Computed values

Compound	Case	Theory	Remark	Result
free pair of neutral neon and technetium atoms	lowest-energy state found, with respect to the isolated atoms	scalar-relativistic LDA	not checked against measurements	interaction potential at an internuclear distance of 1.8 Å 2.174 eV; interaction potential at an internuclear distance of 2 Å 0.881 eV; interaction potential at an internuclear distance of 2.2 Å 0.346 eV; interaction potential at an internuclear distance of 2.4 Å 0.119 eV; interaction potential at an internuclear distance of 2.6 Å 0.021 eV; interaction potential at an internuclear distance of 2.8 Å -0.020 eV
monoclinic P21/c ZrO2 with 6.25% cation-site Al doping and 1.56% of O sites vacant for charge compensation	coherent with the (001) plane of the polar phase at 0% biaxial strain, in its own most stable orientation, one SQS supercell (Zr30Al2O63)	DFT (LDA)	not checked against measurements	pseudocubic short-axis length 5.000 Å; intermediate edge length of the pseudocubic cell 5.190 Å; long-axis lattice parameter of the pseudocubic cell 5.233 Å